First-principles data

1. K2BaTiS4 (space group I-42m): r2SCAN+rVV10 (remark: the crystal is unstable) energy to give off solid S 0.46 eV per S atom
2. Fe2Cl3 (space group Cm): r2SCAN+U+rVV10 density 3.40 g/cm³, energy above competing phases 281 meV/atom, states at Fermi level 0.58 per eV per atom